Simulation summary

Formula & Symmetry & System & Functional & Remark & Result \\
\hline
BaZrO$_3$ & Pm$\bar{3}$m & cubic perovskite, [111] uniaxial-stress tensile loading, transverse and shear stresses relaxed & r2SCAN & past the first instability in r2SCAN & lateral strain ε$_{lat}$ parallel to [1$\bar{1}$0] at 22.5% axial extension -4.7 %; lateral strain ε$_{lat}$ parallel to [1$\bar{1}$0] at 25% axial extension -5.1 %; lateral strain ε$_{lat}$ parallel to [1$\bar{1}$0] at 27.5% axial extension -5.4 %; lateral strain ε$_{lat}$ parallel to [1$\bar{1}$0] at 30% axial extension -5.7 %; lateral strain ε$_{lat}$ parallel to [1$\bar{1}$0] at 32.5% axial extension -5.9 %; lateral strain ε$_{lat}$ parallel to [1$\bar{1}$0] at 35% axial extension -6.2 % \\
H at an O vacancy near the interface of SiO$_2$ with the polar faces of 4H-SiC & - & a-SiO$_2$, 3.1 Å from interface 1 with the Si-terminated (0001) face of 4H-SiC & r2SCAN & one site in one model; not checked against measurements & energy required to remove the H atom to a free neutral atom at fixed defect charge +1 4.19 eV; energy required to remove the H atom to a free neutral atom at fixed defect charge 0 1.87 eV; energy gained on binding a free H atom with the Fermi level at the top of the 4H-SiC valence band 3.56 eV; H removal energy referenced to the free atom at E$_F$ = (E$_c$ + E$_v$)/2 of 4H-SiC (positive if bound) 2.59 eV; BE w.r.t. free H atom (positive = bound, E$_F$ at 4H-SiC CB edge) 1.87 eV \\
reaction SiN(CH3)2* → N(CH3)2* + Si* on Ru/Si-terminated CsCl-type RuSi(110) precovered with 14.4 Si per nm² & - & A = 0.97 nm² & harmonic transition-state theory on r2SCAN+rVV10//rev-vdW-DF2 & the same calculation in rev-vdW-DF2 missed its lab check on clean surfaces' barriers; the surface itself rearranges & log₁₀ of the forward rate constant k$_f$ (s⁻¹) at 200 °C 2.1; log₁₀ of the forward rate constant k$_f$ (s⁻¹) at 300 °C 3.9; log₁₀ of the forward rate constant k$_f$ (s⁻¹) at 400 °C 5.2 \\
HfSiO$_4$ & I4$_1$/amd & $\mathrm{F_{O}}$-$\mathrm{H_{i}}$ pair, charge -1, spin 1/2, about C1 symmetry, nucleus: Si with 4 O at 1.62 to 1.63 Å, 2.98 Å from the atom with the most spin & HSE06 & this charge is never the stable one; the isotropic part lacks core polarization & smallest-magnitude principal value of the ²⁹Si hyperfine tensor -8.08 MHz; ²⁹Si principal hyperfine coupling constant (intermediate in magnitude) -8.26 MHz; largest-magnitude principal value of the ²⁹Si hyperfine tensor -9.24 MHz \\
(0001) face of beta-Si$_3$N$_4$ carrying 6.0 NH$_2$ sites and 6.0 NH sites per nm² & - & band of the bend of NH bonded to two Si (mixed with the antisymmetric Si-N stretch of NH bonded to two Si; the 2nd highest in wavenumber of 3 such; one mode per cell) at the reacting site after the step N-HfCl3* + NH3 → N-HfCl2(NH2)* + HCl (earlier: HfCl4 binds at N-H and loses Cl as HCl), simulation cell of 1.5 nm² & PBEsol & not checked against measurements; the product may have lower forms; rough, from few k-points & per-cell infrared absorption intensity summed over x and y in the surface plane 280 km/mol \\
Si$_{0.5}$Ge$_{0.5}$(001)-2×1 (clean) & - & band of the Si-H stretch of SiH bonded to two Ge and Si (one mode per cell) at the reacting site after the step SiH2Cl2(g) → SiHCl2* + H* (at the two atoms of one dimer (bare Si and bare Si)), simulation cell of 2.5 nm² & PBEsol & not checked against measurements; the product may have lower forms & infrared intensity I$_⊥$ (per cell, field perpendicular to the surface plane) 7.9 km/mol \\
rock salt MgO & - & $\mathrm{N_{O}}$-$\mathrm{N_{O}}$ pair, charge +1, spin 1/2, about D2h symmetry, nucleus: Mg with 5 O at 2.07 to 2.12 Å and 1 N at 2.25 Å, 2.25 Å from the atom with the most spin, mean of 4 alike & HSE06 & this charge is never the stable one; the isotropic part lacks core polarization & smallest-magnitude principal value of the ²⁵Mg hyperfine tensor -6.89 MHz; ²⁵Mg principal hyperfine coupling constant of intermediate magnitude -6.97 MHz; largest-magnitude principal value of the ²⁵Mg hyperfine tensor -10.3 MHz \\
hydroxylated anatase TiO2(001), with 4.7 terminal OH per nm² & - & O atom (bonded to Mo) of intact adsorbed MoOCl4, coverage 0.78 per nm² & r2SCAN ΔSCF on r2SCAN+rVV10 geometries & its lab check passed, but had no case like this; the real surface's full reconstruction is left out & initial-state contribution to the O 1s core-level shift relative to the substrate peak 1.73 eV \\
H-Ge(111) surface with each top Ge atom singly terminated & - & etch step (*Ge)3GeH + I(g) → (*Ge)3Ge• + HI(g) (I• taking H), in-plane cell area of 1.25 nm² & RPBE//r2SCAN+rVV10 & not checked against measurements; without the halogen atom's spin-orbit coupling & energy change on adsorption of the intact reactant (negative if bound) -0.45 eV; energy of the separated products relative to the separated reactants -0.36 eV \\
a-InGaZnO (In:Ga:Zn = 1:3:2) & - & O atom (bonded to 2 Ga and 2 Zn; 2.23 Å from the defect) at an O vacancy with one H 3.9 Å away (charge -1; as H on metal; the missing O was bonded to 1 Ga and 3 Zn; the metals nearest to the vacant site are Ga at 1.6 Å, Zn at 1.6 Å, Ga at 2.0 Å, Ga at 3.2 Å and Ga at 3.3 Å) & HSE06 on r2SCAN geometries & such values missed their lab check; a learned potential made the glass; it may ionize in a larger cell; metals trap two of the electrons, and in HSE06 such forms are almost never as stable as charge +1 & ¹⁷O quadrupole coupling constant (C_Q) 3.59 MHz \\
a-In-Si-Zn-O (In:Si:Zn = 3:1:2) containing an H_i defect & - & number of atoms: 145, sample index: 4 & r2SCAN & a learned potential made the glass; the activation energy is too high, to judge by measurements on In-Ga-Zn oxides & macroscopic migration barrier, highest saddle on the easiest long-range path minus deepest-site energy, q = +1 1.17 eV \\
third transition state (TS3) on the pathway in which OH⁻ attacks SiF$_3$-OSiH$_3$ (a cluster representing SiO$_2$) in water and cleaves its Si–O bond & - & 2 further explicit waters, etchant at 1 mol/L, associative path; at this point: Si-O breaks and 2 H transfers & B3LYP-D4/C-PCM & - & Si–O(leaving group) distance 1.865 angstrom; imaginary frequency magnitude 786 cm⁻¹ \\
α-cristobalite SiO$_2$(101) with a single-silanol density of 4.9 nm⁻² & - & band of the skeletal bend at CH bonded to two C and Hf (the lower in wavenumber of 2 such; 4 modes per cell) at the reacting site after the step O-H* + HfCp2Me2 → O-Hf(C5H5)2Me* + CH4, simulation cell of 1.6 nm² & rev-vdW-DF2 & such values missed their lab check in r2SCAN+rVV10; the product may have lower forms & intensity-weighted centroid of the harmonic frequencies 604 cm⁻¹ \\
CHOH adsorbed on PF$_3$-precovered Ir(111) with 2.9 PF$_3$ per nm² & - & A = 1.03 nm² & optB88-vdW//rev-vdW-DF2 & the same calculation in rev-vdW-DF2 missed its lab check on clean surfaces & ΔE$_{form}$ with CH$_4$, H$_2$O and H$_2$ gases as the energy reference 0.87 eV; change in adsorbate binding energy from the clean surface (positive = weakened, negative = strengthened) -0.04 eV \\
inward diffusion of O at the Si-terminated (021) facet of C49-TiSi$_2$ & - & axes a < c < b, the most weakly bound atom of an adsorbed layer of 9.8 O atoms/nm² (8 per cell), with the others left on the surface, from its most stable site up to 2.37 Å deep to that 2.37 to 4.73 Å deep & rev-vdW-DF2 + harmonic transition-state theory & not checked against measurements; the real surface would probably be partly covered by its own adatoms; the layer reconstructs the surface, and other reconstructions may be lower; a whole plane shifted sideways, so it may depend on the slab's size; metastable, as a structure with another adatom moved lies over 1 eV lower & log10 k (k in s⁻¹) at 200 °C -4.3; log10 k (k in s⁻¹) at 300 °C -1.2; log10 k (k in s⁻¹) at 400 °C 0.9 \\
HfS$_2$-supported PtSSe layer (Se-Pt-S upward) in AbC AcB registry & - & site order bottom to top, uppercase = anion, coherently strained layers & LDA & not checked against measurements & theoretical bandgap 0.41 eV \\